[RPBE//rev-vdW-DF2] *MoO₂Cl₂ → *MoO₂Cl + *Cl on Mo(321) predosed with chlorine to 7.2 atoms nm⁻², lateral cell area: 1.11 nm² (remark: the layer rearranges into a higher form than its reference, and a lower one may exist; the saddle is mainly another motion than the bond's breaking): activation barrier relative to the adsorbed reactant = 0.42 eV, apparent activation energy relative to the gas-phase reactant = 0.02 eV
[rev-vdW-DF2] cyclo-C(CH)CHCHCHCH adsorbed on Ir(100): adsorbate net charge from Bader charge analysis = -0.38 e, ΔΦ_ads at an area of 1.19 nm² per adsorbate = -0.93 eV, ω_max of the adsorbate (harmonic) = 3057 1/cm
[PBEsol on HSE06 geometries] monoclinic ZrO2 (P21/c), C on O's site next to Ga on Zr's site, charge 0, spin 1/2, on the O site with 3 Zr at a mean 2.09 Å, about C1 symmetry, nucleus: O with 4 Zr at 2.13 to 2.36 Å, 2.81 Å from the atom with the most spin (remark: this charge is never the stable one): ¹⁷O isotropic hyperfine coupling constant = -8.95 MHz, anisotropic ¹⁷O hyperfine coupling constant b (A∥ = a + 2b) = -2.70 MHz, nuclear quadrupole coupling constant of ¹⁷O = -1.09 MHz, Voronoi spin population of the atom = 0.021 electrons
[DFT (PBEsol)] H diffusion along the Σ5 (210)[001] symmetric tilt grain boundary in fcc Au (remark: the same calculation in r2SCAN missed its lab check): ΔE for moving the solute from its most stable bulk Au site to the segregation site (negative = downhill) = -0.37 eV
[r2SCAN+rVV10] isolated slab with 6 metal-atom layers built from bulk ferroelectric Pca21 HfO₂ in the (010) orientation, polar axis c, 2×1 cell, bare, doped with 1 Si for Hf per 53 Å² cell, dopants in the second cation layer at the face with the higher vacuum level before doping (remark: not checked against measurements): dopant-induced mean bond-vector change of cation layer 1 (layers counted from the face with the higher vacuum level prior to doping) = 0.11 Å, dopant-induced mean bond-vector change of cation layer 2 (layers counted from the face with the higher vacuum level prior to doping) = 0.18 Å, dopant-induced mean bond-vector change of cation layer 3 (layers counted from the face with the higher vacuum level prior to doping) = 0.12 Å, dopant-induced mean bond-vector change of cation layer 4 (layers counted from the face with the higher vacuum level prior to doping) = 0.04 Å, dopant-induced mean bond-vector change of cation layer 5 (layers counted from the face with the higher vacuum level prior to doping) = 0.02 Å, dopant-induced mean bond-vector change of cation layer 6 (layers counted from the face with the higher vacuum level prior to doping) = 0.01 Å
[DFT (PBEsol)] perovskite SrHfO₃:Ge (1 Ge_Hf per 8 f.u.), unstressed P1̄ structure, pseudo-cubic axes ordered a ≤ b ≤ c (remark: the same calculation in PBEsol on the r2SCAN+rVV10 structure missed its lab check; functionals give different space groups): ε_∞ along a = 4.44, ε_∞ along b = 4.45, clamped-ion dielectric constant in the c direction = 4.46
[r2SCAN+rVV10//rev-vdW-DF2] reaction Al(EtCp)(CH3)2* → Al(EtCp)(CH3)* + CH3* on Al/Ru-terminated RuAl(110) (remark: this method puts whole depositions too far uphill; an adsorbate's ring lies on the surface, and has nearly left its metal; the slab's lower magnetic state isn't used): reaction energy for separately adsorbed reactants and products = -0.13 eV
[ωB97M-V/SMD//B3LYP-D4 with 12 explicit outer waters and a learned potential's vibrations] the aqueous conversion of [Ti(C6H5O3)(OH)(H2O)3]²⁺ (octahedral, singlet, ligand bound by 1 carbonyl O and 1 phenolic O) to [TiO(C6H6O3)(H2O)4]²⁺ (octahedral, singlet, ligand bound by 1 phenolic O, protonated at carbonyl O), balanced by liquid water; ligand, in any protonation state: maltolate (remark: not checked against measurements; unsure by about 10 kJ/mol): standard Gibbs free energy change at 25 °C = 10.0 kJ/mol
[HSE06 hybrid DFT] 2H-AlN, vacancy–zinc complex (V_Al–Zn_Al), q = -1, S = 3/2, approximate Cs symmetry: total net spin on aluminum atoms = 0.02 electrons, total net spin on nitrogen atoms = 2.97 electrons, total net spin on zinc atoms = 0.01 electrons
[r2SCAN meta-GGA] near-interface V_Si at SiO₂/relaxed Si₀.₇₅Ge₀.₂₅(001), 1.2 Å into the Si0.75Ge0.25 from interface 1, at a site bonded to 1 Ge + 1 O + 2 Si, Fermi level at the VBM of Si0.75Ge0.25, against Si (remark: one site in one model; includes a wider rearrangement of the stack; its rebonding leaves an atom further out short of a bond; not checked against measurements): defect formation energy in charge state 0 = 2.64 eV
[r2SCAN+rVV10] Ba/Nb co-substituted Pca2₁ Hf₀.₅Zr₀.₅O₂ (Ba on 6.25% of cation sites, Nb on 12.5% of cation sites), σ = 0, single SQS configuration, Hf₁₃Zr₁₃Nb₄Ba₂O₆₄: average Born effective charge of Nb = 6.18 e, average Born effective charge of Hf = 5.33 e, average Born effective charge of Zr = 5.37 e, average Born effective charge of Ba = 2.89 e, average Born effective charge of O = -2.65 e
[r2SCAN meta-GGA] amorphous In-Ga-Zn oxide (In:Ga:Zn = 2:3:1), O atom (bonded to 3 In and 1 Ga at 2.11 to 2.22 Å), defect-free, quenched sample 3 (remark: such values missed their lab check; a learned potential made the glass; the sign means little, as η is near 1): ¹⁷O quadrupole coupling C_Q (eQV_zz/h) = -2.29 MHz, EFG tensor asymmetry = 0.97
[r2SCAN+rVV10] a single V adatom on monolayer 1T-SnS2 (remark: this method missed its lab check on metal adatoms; may depend on the cell and k-mesh): E_ad, free-atom reference (negative for exothermic adsorption) = -4.544 eV
[HSE06 ΔSCF on r2SCAN+rVV10 geometries] bare MgO(100) surface, surface O atom (bonded to 5 Mg, and to Si of the adsorbate; 0.1 Å above the adsorbate-free surface's top heavy atom) beside intact adsorbed SiH2(NEt2)2, surface coverage 0.57 nm⁻² (remark: its lab check passed, but had no case like this): binding energy E_b of the oxygen 1s level with respect to the vacuum level of the surface without adsorbates (calibrated to one measured line) = 535.02 eV, O 1s binding energy shift relative to the substrate peak = 1.33 eV
[r2SCAN meta-GGA] ZrAl3 (I4/mmm), (101) surface, D023 structure, 15.6 Å slab, with a stepped cut in a cell of 8.00 × 9.06 Å at 77°, on one of the slab's two faces, for the Al atom 0.49 Å below the outermost atom: Bader charge = -0.30 e, nearest-neighbour Al-Al distance = 2.547 Å
[ωB97M-V//r2SCAN+rVV10] SrF₂(111) facet, reaction Sr* + 2 F* + PMe3(g) → Sr vacancy + SrF2(PMe3)(g) at a top Sr atom (originally bonded to 7 F), A = 1.29 nm² per surface cell (remark: not checked against measurements): overall reaction energy, normalized per atom removed = 6.13 eV
[harmonic transition-state theory on RPBE//rev-vdW-DF2] SiCl₄(a) → SiCl₃(a) + Cl(a) on Si-terminated TaSi₂(101̄2) predosed to a coverage of 15.7 F atoms/nm², lateral cell area: 1.53 nm² (remark: the layer has a lower arrangement that the search missed; the barrier may be far too high, as the path may not begin at the reactant's lowest pose; the surface itself rearranges; counts from the reactant's rearranged layer; the top may be too high, as its layer is in a higher form than the reactant's; the search may have missed a lower arrangement of the layer; may include a further rebuilding of the surface; may be too fast, as any rise to the separated fragments isn't counted): log10 γ (reaction probability per gas-phase collision with the surface, no blocking by the layer, 300 °C) = -32.2
[PBEsol ΔSCF on HSE06 geometries] La-doped HfO₂/SiO₂ bilayer on the Si(001) substrate, Si atom (bonded to 1 P at 2.33 Å and 3 Si at 2.35 to 2.37 Å; bonded to the added P; 1.8 Å into the Si from the Si/SiO2 interface at the channel's lower face) at a Si dangling bond (backed by two Si and one O) with P in place of the Si (charge 0; 0.3 Å into the Si from the Si/SiO2 interface at the channel's lower face) in a stack (remark: atoms' shifts narrowly missed their lab check; one small model of the interface; the frozen core made Si's shifts 12% too large in test molecules): ΔE_B(Si 2p) relative to the same atom in the defect-free system = 0.23 eV, Si 2p core-level shift in the initial-state approximation, with respect to the same atom in the absence of the defect = 0.28 eV, final-state relaxation contribution to the Si 2p BE shift vs. the same atom with no defect = -0.05 eV
[RPBE on r2SCAN+rVV10 geometries] polar Pca2_1 Hf₀.₅Zr₀.₅O₂(111) slab between the (0001) faces of two ruthenium electrodes shorted together, 6 cation planes thick, ordered alloy, hcp Ru strained to fit the film, abrupt single-domain model, polarization counted from cubic fluorite, with Hf in place of all the outermost cations at its top interface, polarized toward the top interface (remark: the same calculation in HSE06 missed its lab check): Schottky barrier for electrons Φ_Bn (P away from the contact) = 1.62 eV, electron Schottky barrier height with polarization pointing toward the interface = 1.70 eV, depth of the valence-band maximum below the electrode Fermi level (P away from the interface) = 2.50 eV, Schottky barrier for holes Φ_Bp (P toward the contact) = 2.42 eV
[r2SCAN+rVV10] Hf₀.₅Zr₀.₅O₂ in the tetragonal P42/nmc structure with Al replacing 12.5% of the cations, charge-balanced by vacancies on 3.12% of the O sites, Hf₁₄Zr₁₄Al₄O₆₂ SQS supercell, one configuration, matched to the polar phase's (001) plane at 0% biaxial strain, own lowest-energy orientation (remark: this method missed its lab check; a more distorted form of the stress-free polar phase is lower; the tetragonal cell is distorted, and is tetragonal only on average): ΔE vs. polar Pca21 film = -50.7 meV per formula unit
[HSE06 ΔSCF on r2SCAN+rVV10 geometries] bare β-Ga₂O₃ (010) surface, surface Ga atom (bonded to 3 O, and to Cl of the adsorbate; 0.2 Å below the adsorbate-free surface's top heavy atom) beside intact adsorbed HfCl4, surface coverage 0.73 nm⁻² (remark: its lab check passed, but had no case like this; the surface is metastable, as it has a lower form; at best metastable, as a reacted form is lower; a bond of the surface opens): Ga 2p3/2 binding energy shift relative to the substrate peak = 0.25 eV
[G0W0@ωB97X-D3(BJ)//ωB97X-D3(BJ)] gaseous Co(SiCl3)(CO)2, name: dicarbonyl(trichlorosilyl)cobalt (remark: not checked against measurements; a ground state's spin is unsure): binding energy of occupied level 25, counted from the highest, with levels of like energy grouped = 16.0 eV, binding energy of occupied level 26, counted from the highest, with levels of like energy grouped = 16.8 eV, binding energy of occupied level 27, counted from the highest, with levels of like energy grouped = 16.8 eV, binding energy of occupied level 28, counted from the highest, with levels of like energy grouped = 16.9 eV, binding energy of occupied level 29, counted from the highest, with levels of like energy grouped = 17.1 eV, binding energy of occupied level 30, counted from the highest, with levels of like energy grouped = 17.2 eV
[HSE06-D3(BJ)//r2SCAN+rVV10] ScF3(100) at its fivefold site, ligand transfer F* + HCl → Cl* + HF, which hands Cl to a top Sc atom (originally bonded to 5 F), 1.62 nm² cell (remark: not checked against measurements): energy of the most strongly bound state found relative to the separated reactants = -1.21 eV, ΔE_r from the lowest-energy bound state found to the separated products = 1.25 eV
[rev-vdW-DF2] fragmentation of adsorbed MoO(OH)Br₂ into MoOBr₂ and OH adspecies on Si-terminated Mo₅Si₃(110) (remark: this method puts whole depositions too far uphill): reaction energy for separately adsorbed reactants and products = -0.23 eV